formula  symmetry  system  method  result
C6FI2N3O6  C2  pressurized to 0.5 GPa  r2SCAN+D4  harmonic mean of the directional hole effective masses 4.388 m₀
LaNiSb  P63/mmc  +3.6% biaxial strain in the (10-10) plane  r2SCAN meta-GGA  cell volume per atom 25 Å³/atom